Simulation summary

crystal; system; theory; remark; reaction energy (from the separated reactants to the adsorbed products) [eV]
amorphous HfO2 with 6.7 OH per nm²; "reaction O-[C3H9Si]* + ZrCp(NMe2)3 → O-Zr(C5H5)(NMe2)2* + [C3H9Si]NMe2 (ZrCp(NMe2)3 = (cyclopentadienyl)tris(dimethylamido)zirconium) at a full inhibitor layer of (dimethylamino)trimethylsilane (bound by SiMe3(NMe2) + H* → SiC3H9* + C2H7N; 2.5 per nm²), 1.19 nm² cell"; rev-vdW-DF2//r²SCAN+rVV10; "not checked against measurements; a spectator ligand has slipped on or left its metal; one patch of a glass that a learned potential made"; 1.02